Simulation summary

| Formula | Space group | Case | Functional | Remark | Result |
|---|---|---|---|---|---|
| NbWSSe3 | - | two-dimensional structure | DFT (r2SCAN) | doubtful | WF 5.56 eV |
| W3GeSi5 | Cm, no. 8 | - | PET-OMAD-S (machine-learned potential) | - | G_Hill 163.3 GPa; VRH-averaged elastic modulus E 389.2 GPa; Hill-averaged Poisson ratio 0.192; vL (polycrystal) 6.432 km s⁻¹; aggregate shear-wave velocity VS 3.972 km s⁻¹; θD^el 546.1 K |
| ordered Mg0.2Zn0.8O | Cm, no. 8 | -2% biaxial strain in the (100) plane | SevenNet-l3i5 (machine-learned potential) | - | E_strained − E_unstrained 5.614 meV/atom; half-trace of the in-plane stress tensor (compression negative) -3.629 GPa |
| AgBiS2 (silver bismuth sulphide) | R-3m, no. 166 | started as P-3m1 | PET-OMat-S (machine-learned potential) | - | relative energy E_rel (reference: R-3m structure) 0.00 meV/atom |